Ta4VTiHf2Ge4 in Amm2 | MS2 (remark: doubtful: it includes the strain energy of another functional's geometry) | energy of mixing ΔE_mix (reference states: HfTiTa2Ge2 and HfVTa2Ge2, both in space group I4mm) -0.388 meV atom⁻¹